DFT results

Task: estimate the PET-OMat-S (machine-learned potential) result for Sn2Pb4S2Te3Se in C2 (remark: doubtful: the cell and its end members may not have kept one structure).
Answer: energy of mixing from Pb2SnSSe2 and Pb2SnSTe2 in the Imm2 structure 5.681 meV/atom